Simulation summary

r²SCAN+rVV10 run on GaN(10-10), with one F on each top Ga and one H on each top N, Si atom (in C3H9Si; bonded to 3 C, and to F of the surface) of reacted SiMe3Cl (split into C3H9FSi (with F from the slab, with no bond to the surface) and Cl (on Ga)), surface coverage 1.01 nm⁻² (remark: other products may be lower) finished: shortest Si–C bond length = 1.85 angstrom, longest Si–C bond = 1.86 angstrom, adsorbate–substrate bond distance d(Si–F) = 1.64 angstrom, z − z(top heavy atom of the adsorbate-free surface) = 2.2 angstrom